DFT results

According to DFT (r2SCAN), strontium iridium arsenide (SrIrAs) (I41md) has an Ir NQCC (absolute value) of 379 MHz and a highest Ir NQR frequency of 214 MHz. According to DFT (r2SCAN), iron cobalt gold nitride (Fe2CoAuN) (P4/mmm) has a N NQCC (absolute value) of 0.134 MHz.